Simulation summary

Crystal & Space group & System & Theory & Remark & Result & lab value \\
\hline
Sr4O2(SO4)S & No. 1 & - & r2SCAN & - & volume 17.7 Å³/atom & - \\
NaZnIn3Bi4 & P-43m & - & r2SCAN+rVV10 & - & volume 33.3 Å³/atom & - \\
Fe2MoO6 & R3m & - & HSE06 & - & net moment 0.00 μB/atom & - \\
Co7Pt & Fmm2 & - & r2SCAN & - & largest atomic moment 1.99 μB; magnetisation 1.69 T; size of the spin polarisation at Fermi level 66 %; lead of parallel spins over the best other order 130 meV per magnetic atom & - \\
HfO2 & No. 162 & - & r2SCAN+U & - & density 9.44 g/cm³ & HfO2 (tetragonal, P42/nmc): density = 10010 kg/m³, or 10.01 g/cm³ \\
NiInO3 & No. 127 & - & r2SCAN+U & - & net moment 0.20 μB/atom & - \\
TaFeAl2 & P1 & - & r2SCAN & - & net moment 0.22 μB/atom & - \\
InGeSb & No. 156 & - & r2SCAN+rVV10 & - & net moment 0.00 μB/atom & - \\
alpha-AlF3 & No. 167 & - & r2SCAN & - & theoretical band gap 9.08 eV & band gap = 11.0 eV (approximate value) \\
Cu3HgS8 & No. 148 & - & r2SCAN+rVV10 & - & density 5.22 g/cm³; energy above competing phases 39 meV/atom; cohesive energy 3.31 eV/atom; states at Fermi level 0.45 per eV per atom & - \\
Ta2Si & No. 140 & NSP calculation & r2SCAN & - & density 13.48 g/cm³; cohesive energy 7.47 eV/atom; states at Fermi level 0.475 per eV per atom & Ta2Si (tetragonal, I4/mcm): density = 13.54 g/cm³ (theoretical density) \\
RbPoO3 & No. 221 & - & r2SCAN & - & energy to give off O2 0.50 eV per molecule; mass that the first step gives off as O2 2.3 % & - \\
PdGaS3 & P2/c & - & r2SCAN+rVV10 & - & energy of formation -0.56 eV/atom & - \\
SrAu5Al2As & No. 123 & - & r2SCAN & - & energy of formation -0.39 eV/atom & - \\
Zn3MoO6 & No. 1 & - & r2SCAN & - & energy of formation -1.79 eV/atom & - \\
NaGaH4 & No. 88 & - & r2SCAN & - & net moment 0.00 μB/atom & - \\
Rb3K11(Se3)(PO4)4 & P1 & (120) surface & r2SCAN & perhaps lowered by a distortion & surface energy 0.38 J/m2 & - \\
AgZn2InS4 & No. 156 & - & r2SCAN+rVV10 & - & theoretical least direct gap 1.66 eV & - \\
Zr2As2Te & No. 166 & - & r2SCAN+rVV10 & - & net moment 0.00 μB/atom & - \\
CoPd5Si3 & No. 38 & - & PBEsol & - & volume 13.5 Å³/atom & - \\
Ca2AlOsO6 & No. 14 & - & r2SCAN & - & net moment 0.00 μB/atom & - \\
ScGa5As & No. 8 & - & r2SCAN & - & volume 19.8 Å³/atom & - \\
TiTa2AgZnSn2Ge & No. 75 & - & r2SCAN & - & energy of formation -0.12 eV/atom & - \\
Cr3Si4O12 & No. 2 & - & r2SCAN+U+rVV10 & the magnetic order is undecided & net moment 0.11 μB/atom & - \\
Sr2Ti2AsF5 & Fmm2 & - & r2SCAN+U & - & volume 17.4 Å³/atom & - \\
spinel CoRh2O4 & - & start: r²SCAN & spin-polarised G₀W₀@r2SCAN & - & margin from the conduction edge up to the lowest empty d level by G0W0 from r2SCAN 0.00 eV & - \\
Ba2Hg6ScCr3Os4O24 & R-3 & - & r2SCAN+rVV10 & - & density 9.93 g/cm³; energy above competing phases 112 meV/atom; cohesive energy 4.75 eV/atom & - \\
CoNi2P & I-4 & - & PBEsol & - & volume 10.4 Å³/atom & - \\
TiTaF7 & No. 139 & - & r2SCAN+U+rVV10 & - & energy above competing phases 8 meV/atom & - \\
MnCoAl(103) slab & No. 99 & - & r2SCAN & - & surface energy 2.09 J/m2 & - \\
MoMnGe & No. 62 & - & r2SCAN & - & net moment 0.00 μB/atom & - \\
Ba3SrO3 & Pmmn & - & r2SCAN & - & density 4.69 g/cm³; energy above competing phases 55 meV/atom; cohesive energy 4.73 eV/atom; states at Fermi level 0.21 per eV per atom & - \\